First-principles data

With HISS, we obtain for a (100) film of TiCoPtGa (about 10 Å thick) a calculated energy gap of 0.0 eV.

Calculations on BiHgBaNa [F-43m] with PBEsol yield a bulk modulus B0 of 28 GPa.

Calculations on BiCd2Ag3O6 [C2/m] with MACE-MPA-0 (machine-learned potential) (remark: without LO-TO splitting) yield a highest-frequency Γ mode without LO–TO splitting of 521 cm⁻¹.

Calculations on Ga-site In (site 2 of 2) in AlGa3Sb4 [I222] (sublattice concentration 1/9) with AM05 yield a near-Fermi-level density of states (DOS, window half-width ≈ 0.4 eV) of 0.386 states/eV per atom.

With SevenNet-l3i5+D3(BJ) (machine-learned potential), we obtain for a neutral Te-on-Se antisite (site 2 of 2) in Cd5S2Se2Te [P1] (relative to the pure elements, supercell of 30 atoms) a formation energy E_f of 0.5 eV.

With r2SCAN+D3(BJ), we obtain for a neutral As vacancy (site 2 of 3) in Ta5NbAs3P3 [P3m1] (36-atom cell, from the pure elements) a formation energy E_f of 4.2 eV.

With AM05, we obtain for S-site As in Cu3SbS4 [P-43m] (dopant: As, 25%) a near-Fermi-level density of states (DOS, window half-width ≈ 0.4 eV) of 0.432 states/eV per atom.

With sX-LDA, we obtain for the (100) surface of ZnCd2S2Te [Imm2] (8.3 Å slab) a calculated energy gap of 2.0 eV.

With GLLB-SC, we obtain for MoWS2Te2 [Pm] (remark: doubtful) a me* of 0.90 m_0.

Calculations on a neutral vacant Ta site (6-fold site) in Ta4Zr2C5Si [Pm] (relative to the pure elements, supercell of 24 atoms) with HSE06 (remark: doubtful: it includes the strain energy of another functional's geometry) yield a formation energy E_f of 5.4 eV.

Calculations on a neutral N self-interstitial in Ti4ZrHfN6 [P3m1] (relative to the pure elements, supercell of 48 atoms) with r²SCAN yield a formation energy E_f of 4.1 eV.

Calculations on the (110) surface of Al2Ir3Mo [P4/mmm] (10.2 Å slab) with LDA yield a work function φ of 5.1 eV.

With r²SCAN, we obtain for the (001) surface of Ta2NbC3 [Cmcm] (6.7 Å film) a work function φ of 3.5 eV.

Calculations on the (010) surface of Zn6Ag5Au [Cmmm] (6.6 Å slab) with PBEsol yield a work function φ of 4.6 eV.

With PBEsol, we obtain for the (11-20) surface of TiTa3C4 [R-3m] (7.8 Å slab) a γ_surf of 3.7 J m-2.

Calculations on As-site Bi (next to 4 Y and 2 Zr) in ZrY3As4 [Cmmm] (sublattice concentration 1/16) with HSE06 yield a near-Fermi-level density of states (DOS, window half-width ≈ 0.4 eV) of 0.218 states/eV per atom.

Calculations on a neutral Sb vacancy in Sr5Ge2Sb [Fmmm] (32-atom cell) with vdW-DF2 yield a near-Fermi-level density of states (DOS, window half-width ≈ 0.4 eV) of 0.382 states/eV per atom.

With OFR2, we obtain for Ru5La2Si4 [Fmmm] a near-Fermi-level density of states (DOS, window half-width ≈ 0.4 eV) of 0.353 states/eV per atom.

With HSE06, we obtain for the (110) surface of MnFe3Ni2 [P4mm] (8.0 Å film) (remark: doubtful: it includes the strain energy of another functional's geometry) a γ_surf of 1.8 J m-2.

Calculations on MoP [Pnma] with optB88-vdW yield a near-Fermi-level density of states (DOS, window half-width ≈ 0.4 eV) of 0.627 states/eV per atom.

Calculations on As substituting for N in Y2NO [R-3m] (1 in 7) with SevenNet-0 (machine-learned potential) yield a substitution energy E_sub of 2.1 eV.

With HSE06, we obtain for Bi2ZnZr3Hf3 [P31m] a near-Fermi-level density of states (DOS, window half-width ≈ 0.4 eV) of 0.438 states/eV per atom.

Calculations on the (010) surface of HfGeN2O [Cc] (12.3 Å slab) with LDA yield an IP of 4.9 eV.

With r²SCAN, we obtain for the (110) surface of PtNb4 [C2/m] (13.0 Å slab) a γ_surf of 2.4 J m-2.